H3PO4-induced splitting of Ge(OH)-OGeOH (GeO model cluster) at its Ge–O bond under aqueous conditions, 3 extra explicit H2O, [etchant] = 1 M, associative pathway by r²SCAN-D4/SMD//B3LYP-D4 (remark: this method missed its lab check) => Gibbs free energy of the reactant complex relative to the separated reactants at 25 °C 5.5 kJ mol⁻¹, free energy of intermediate 1 (adduct) at 25 °C with respect to the separated reactants -28.4 kJ mol⁻¹, Gibbs free energy change from the separated reactants to the second intermediate, an adduct, at 25 °C -24.8 kJ mol⁻¹, product-complex free energy at 25 °C, referenced to the free reactants -18.6 kJ mol⁻¹
unsupported (101) nanosheet comprising 6 cationic layers of orthorhombic Pca21-ZrO2, P along [001], double-sided H2O adsorption (3 per face) with 1 H⁺ removed at P+ and re-adsorbed at P−, all per 37 Å² cell by r²SCAN+rVV10 (remark: not checked against measurements) => mean cation–O bond length for 2-coordinate O on the positively polarized surface 2.01 Å, average Bader charge of O_2c on the P+ surface -1.28 e
molybdenum (#229), Bi impurity on the (110) surface, surface: vicinal (5 4 -1) (no reconstruction), step-edge direction: [1-11], terrace width: 11.5 Å, coverage: 1 Bi per 8.1 Å of step, Bi site: terrace adatom by PBEsol (remark: converged only to about 0.04 eV) => work function change relative to the clean surface -0.10 eV
Al(C2H5)2Cl adsorbed on the Al/Sc-terminated Al3Sc(111) surface by detailed balance with unit sticking on rev-vdW-DF2 (remark: this method missed its lab check on binding energies) => log₁₀ of the desorption rate coefficient in s⁻¹ at 200 °C -0.2, log₁₀ of the desorption rate coefficient in s⁻¹ at 300 °C 2.9
MoI3* → MoI2* + I* on the Si-terminated Mo5Si3(110) surface by r²SCAN+rVV10//rev-vdW-DF2 (remark: this method puts whole depositions too far uphill) => reaction energy with each species adsorbed separately -0.56 eV
(0001)-oriented wurtzite Al0.67Sc0.33N between shorted (110)-oriented molybdenum electrodes, 8 cation planes thick, ordered alloy with zigzag chains of the rarer cation, bcc Mo strained to fit the film, abrupt single-domain model, polarized from bottom to top, with one N vacancy in the outermost layer at the top interface, one per 83 Å², neutral cell by r²SCAN+rVV10 (remark: not checked against measurements) => vacancy–Sc NN distance in the optimized structure 2.31 Å, vacancy–Al NN distance in the optimized structure 2.05 Å
amorphous In-Ga oxide (In:Ga = 2:1), O atom (neighbours Ga at 1.89 Å (which has 6 O), In at 2.23 Å (6 O), In at 2.26 Å (6 O), In at 2.28 Å (4 O); 3.51 Å from the defect) at an O vacancy (charge 0; the missing O was bonded to 2 In and 2 Ga; nearest metals In at 1.7 Å, Ga at 1.7 Å, In at 2.1 Å, Ga at 2.9 Å and Ga at 3.6 Å) by r²SCAN with half a core hole (remark: such values missed their lab check; a learned potential made the glass; includes a lasting rearrangement of the glass) => O K-edge XAS onset shift vs. the same atom in the defect-free structure -0.79 eV, O K-edge absorption centroid shift relative to the same atom without the defect 0.11 eV
rhombohedral lanthanum aluminum oxide, vacancy–silicon complex (V_Al–Si_Al), charge -2, C1 symmetry, atom: the defect's Si, with 6 O as neighbours by r2SCAN => ωE (stiffest axis, all other atoms clamped) 588 cm^-1, Einstein wavenumber along the intermediate principal axis (all other atoms fixed) 458 cm^-1, single-atom vibrational frequency in the softest direction with all other atoms frozen 456 cm^-1
La interstitial in a-GeO2, q = +1, midgap Fermi level, mean over the most stable site in each supercell by PBEsol on r²SCAN geometries (remark: not checked against measurements; a learned potential made the glass) => formation energy in the La-rich limit (bulk La reference) -6.25 eV, dissolution energy with respect to a free La atom -11.00 eV
SiHCH3* → SiCH3* + H* on the Sc/Si-terminated ScSi(010) surface (lattice constants c < a < b) by RPBE//rev-vdW-DF2 (remark: not checked against measurements) => reaction energy with each species adsorbed separately -0.14 eV
unsupported (111) nanosheet comprising 6 cationic layers of orthorhombic Pca21-Hf0.5Zr0.5O2, polar axis c, Hf and Zr in alternate planes, with 1 × (OH⁻ added on the positive face and H⁺ added on the negative face), doped with 2 Gd for Hf and 1 O vacancy per 45 Å² cell, dopants in the outermost cation layer at the polarization's positive face by r²SCAN+rVV10 (remark: not checked against measurements; includes a lasting rearrangement of the host; sensitive to the arrangement of H) => doping-induced change in the vacuum level difference (positive polar surface minus negative polar surface) -0.90 eV
borosilicate glass with four B to 15 Si (modelled as Si30B8O72), one NH3 molecule, at one cell's lowest site, centred 2.08 Å from the nearest atom of the undisturbed glass, closest contact N to B 1.64 Å, at rest by r²SCAN+rVV10 (remark: the glass is a bond-switching model) => rigid-host harmonic ω_max of the guest 3520 cm^-1, ω_harm of the guest (2nd highest mode, fixed host) 3450 cm^-1, 3rd highest harmonic normal-mode frequency of the gas species with the glass network fixed 3330 cm^-1, ω_harm of the guest (4th highest mode, fixed host) 1650 cm^-1, ω_harm of the guest (5th highest mode, fixed host) 1600 cm^-1, ω_harm of the guest (6th highest mode, fixed host) 1370 cm^-1
HfO2 (Pca21), Ti on Hf's site next to Zr on Hf's site, charge -1, spin 1/2, about C1 symmetry, nucleus: O with 2 Hf at 2.02 to 2.10 Å and 1 Ti at 2.10 Å, 2.1 Å from the atom with the most spin by r²SCAN on HSE06 geometries (remark: the electron may be partly the host's own; in a test radical the isotropic part was over 25% off the all-electron value) => isotropic hyperfine parameter a for ¹⁷O 1.78 MHz, ¹⁷O dipolar hyperfine coupling T (A∥ = a_iso + 2T) -1.45 MHz
wurtzite gallium(III) nitride (#186), vacancy–manganese complex (V_Ga–Mn_Ga), charge 0, spin 5/2, about Cs symmetry, nucleus: Ga with 4 N at 1.93 to 1.95 Å, 4.51 Å from the atom with the most spin, mean of 2 alike by HSE06 (remark: may be spin-contaminated; the isotropic part lacks core polarization) => ⁶⁹Ga principal hyperfine coupling constant (smallest in magnitude) -19.9 MHz, intermediate-magnitude principal value of the ⁶⁹Ga hyperfine tensor -20.1 MHz, ⁶⁹Ga principal hyperfine coupling constant (largest in magnitude) -20.4 MHz
bare Pt(111) slab, Cl atom (in Cl3Ti; bonded to Ti, and to Pt of the surface; one of 2 alike) of the adsorbed product of the step TiCl4 → TiCl3* + Cl*, adsorbed at a surface density of 0.94 × 10¹⁴ per cm² by PBEsol ΔSCF on r²SCAN+rVV10 geometries (remark: its lab check passed, but had no case like this; the program warned about the relaxation's electronic state; the product may have lower forms) => Cl 2p3/2 core-level binding energy relative to EF (calibrated against one experimental peak) 198.24 eV
Al(CH3)3 on the Al-terminated (110) surface of Al3Ta precovered with 5.7 I/nm², 1.4 nm² of surface per periodic cell by rev-vdW-DF2 (remark: the layer rearranges into a higher form than its reference, and a lower one may exist; it may split as it lands) => minimum adsorbate–surface C–Al distance 2.09 Å, longest Al-C bond length in the adsorbate 2.25 Å
zinc-blende gallium(III) arsenide (#216), tin–sulfur complex (Sn_Ga–S_As), charge 0, atom: Sn with 3 As at 2.68 to 2.69 Å and 1 S at 3.13 Å, part of the defect by r²SCAN ΔSCF (remark: such values missed their lab check, which had only other elements; one k-point can split like atoms by about 0.3 eV) => Sn 3d core-level binding energy shift relative to substitutional Sn on the Ga site in charge state +1 -1.33 eV, Sn 3d BE shift due to initial-state effects, relative to the Sn-on-Ga defect at q = +1 -1.40 eV, final-state relaxation contribution to the Sn 3d BE shift (reference: Sn on the Ga sublattice at charge +1) 0.07 eV
beta-silicon nitride (#176), substitutional palladium on the silicon site, charge 0, spin 1, about C1 symmetry, nucleus: Pd with 4 N at 1.88 to 2.05 Å, part of the defect and with the most spin by PBEsol on HSE06 geometries (remark: transition-metal guests' couplings missed their lab check; the ground state is unsure; the orbital term is left out, and may be large) => anisotropic hyperfine parameter b for ¹⁰⁵Pd (A∥ = a + 2b) 13.0 MHz
adsorbed CH3CH2OH → adsorbed CH3CH2O + adsorbed H on Ru(0001) bearing 1.9 adsorbed chd per nm², 1.59 nm² cell, chd: 1,3-cyclohexadiene by RPBE//rev-vdW-DF2 => reverse barrier referenced to the products adsorbed separately 1.26 eV
amorphous phase of In-Ga-Zn-O with 2:1:3 cation stoichiometry, O atom (bonded to 1 In, 1 Ga and 1 Zn; 3.48 Å from the defect) at interstitial H (charge -1; as a hydroxyl; nearest metals Zn at 2.4 Å, Zn at 2.5 Å, Ga at 2.5 Å, In at 2.8 Å and Ga at 3.0 Å) by r2SCAN (remark: such values missed their lab check; a learned potential made the glass; metals trap two of the electrons, and in HSE06 such forms are almost never as stable as charge +1; includes a lasting rearrangement of the glass) => C_Q (e²qQ/h) of ¹⁷O 4.54 MHz, EFG asymmetry parameter η 0.53
4H-SiC (P63mc), La on C's site, 4H polytype, hexagonal (h) C site, charge +3, La relaxed off the site by PBEsol (remark: from a small supercell, whose images affect the defect strongly) => La–Si distance for the 2 nearest Si atoms among the neighbors of La and of its initial site 2.46 Å, La–Si bond-stretching force constant k (2 closest Si among the neighbours of La and of its original site) 14.3 eV/Å², La–C distance for the 4 nearest C atoms among the neighbors of La and of its initial site 2.58 Å, La–C bond-stretching force constant k (4 closest C among the neighbours of La and of its original site) 3.7 eV/Å², lanthanum–silicon separation (3rd closest Si atom neighbouring La or its initial position) 2.71 Å, stretching constant k(La–Si) for the 3rd nearest Si among atoms neighboring La or its starting site 8.4 eV/Å²
rutile GeO2 (P42/mnm) with Nb on 4.17% of the Ge sites (1.5×10²¹ cm⁻³), periodic array of neutral dopants, at the undoped r2SCAN lattice, no spin-orbit coupling by TASK on r²SCAN geometries (remark: not checked against measurements; one dopant per cell can't show mixed charge states) => number of delocalized host-band carriers per dopant atom 0.00
TaN (P-6m2), free-standing 1.3 nm thick (0001) film, 9 atomic layers, both faces Ta-terminated, with 6.7 F atoms/nm² adsorbed in an ordered layer on the top face, 300 K, current along [11-20] by r2SCAN (remark: not checked against measurements; a slightly lower magnetic state may exist; for the clean film: magnetic here, unlike the bulk, perhaps spuriously; for the clean film: functionals differ widely on its moments; for the clean film: not relaxed again in its lowest spin state; for the clean film: another spin state competes) => ballistic conductance ratio G/G_clean (same crystallographic direction) 0.805
IrAl (#221), vacancy-assisted yttrium migration, substitutional on the Ir site, paired with V_Ir by PBEsol on r²SCAN geometries (remark: not checked against measurements; may not be converged with the cell's size) => solute–vacancy binding energy (positive = attractive) 0.41 eV
zinc-blende gallium(III) phosphide, carbon interstitial defect, net charge +1, 1 unpaired e⁻, 1E20 defects/cc, temperature 300 K, relaxation-time approx., free-carrier scattering omitted by r²SCAN + T-matrix and Boltzmann transport (remark: this method missed its lab check on dopants that give free carriers; the defect's scattering is probably a little low; leaves out scattering by the defect's spin or reorientation) => phonon frequency at 50% cumulative lattice thermal conductivity 1.4 THz, phonon MFP Λ at κ_cum/κL = 50% 530 nm
second transition state in the aqueous cleavage of the Ti-O bond of Ti(OH)3-OSi(OH)3 (a cluster model of Ti silicate) by H3PO4, 3 further explicit waters, etchant at 1 mol/L, a path on which the metal first binds the new group; at this point: Ti-O forms by ωB97M-V/SMD//B3LYP-D4 => WBI of the Ti–O bond to the leaving group 1.02, central Ti atomic charge (IAO) 1.53 e, leaving O atom charge (IAO) -0.84 e, Wiberg bond order (WBO) of the forming titanium–oxygen bond 0.04
yttrium monosilicide (#63), anti-site disordering, long-range atomic order 0.75, ordered limit 1, random limit 0 by PBEsol (remark: the lattice partly rebuilt itself on relaxing; a cell changed shape, which a film might not allow) => d_min(Si–Si) 2.26 Å, minimum interatomic distance r_min for Si-Y pairs 2.57 Å, d_min(Y–Y) 2.81 Å
amorphous phase of In-Ga-Zn-O with 2:1:2 cation stoichiometry, O atom (bonded to 3 In and 1 Zn; 2.49 Å from the defect) at an O vacancy (charge +2; the missing O was bonded to 3 In; nearest metals In at 2.3 Å, In at 2.4 Å, In at 2.5 Å, Zn at 3.2 Å and In at 3.4 Å) by r2SCAN (remark: such values missed their lab check; a learned potential made the glass; includes a lasting rearrangement of the glass) => C_Q (e²qQ/h) of ¹⁷O 2.26 MHz, EFG asymmetry parameter η 0.30
cubic boron arsenide (#216), substitutional titanium on the boron site, lowest formation energy configuration for each q by HSE06 (remark: not checked against measurements) => relaxation volume of the defect with charge -1, electron chemical potential at the VBM 20.7 Å³, relaxation volume ΔV_rel of the -1 charge state, Fermi energy at the conduction band edge 21.8 Å³, gradient of formation energy against tensile biaxial strain, (001) plane, charge -1, p-type limit (EF at VBM) -287 meV/%, formation energy strain slope, uniaxial tension ∥ [110], q = -1, EF − E_VBM = 0 -141 meV/%
B3 aluminium phosphide, substitutional lead on the aluminum site by DD-RSH-CAM (remark: a lower state may be missing; this method missed its lab check on levels) => zero-phonon line for hole capture in charge state 0 2.11 eV, lattice reorganization energy λ (h⁺ capture, initial q = 0) 0.30 eV, mean phonon energy ħω for hole capture at q = 0 43 meV, lower bound on the Huang–Rhys factor S for hole capture in charge state 0 6.9, classical activation energy for non-radiative capture of a hole by the defect with charge 0 2.73 eV, emission maximum assuming radiative hole capture by a center of charge 0 1.81 eV
α-cristobalite SiO2(101) with 4.9 single Si-OH groups per nm², reaction O-SnCl* + Sb(SiMe3)3 → O-Sn(Sb(SiMe3)2)* + SiMe3Cl (ligand swap with a co-reactant; following O-H* + SnCl2 → O-SnCl* + HCl; the grafted Sn is bonded to one O and one OH of the surface), cell cross-section 1.63 nm² parallel to the surface by HSE06-D3(BJ)//r²SCAN+rVV10 (remark: not checked against measurements) => adsorption energy before reaction (negative if bound) -1.38 eV, energy of the separated products relative to the separated reactants -0.43 eV, reaction energy from separated reactants to adsorbed products, before desorption -0.79 eV, desorption energy of the gaseous product 0.37 eV
additional Br atom in a-Ti37Al27C36, in one cell, at the most stable site, with nearby atoms Al 2.54, Ti 2.54, Ti 2.72, Ti 2.75, Al 2.79, Ti 2.93, Ti 3.18 Å away, without zero-point energy by RPBE on rescaled r²SCAN geometries (remark: not checked against measurements; a most stable site has a host atom moved to another place, and a lower one may have been missed; a learned potential made the glass) => ΔE_sol per atom from Br2(g) at the lowest-energy site 0.19 eV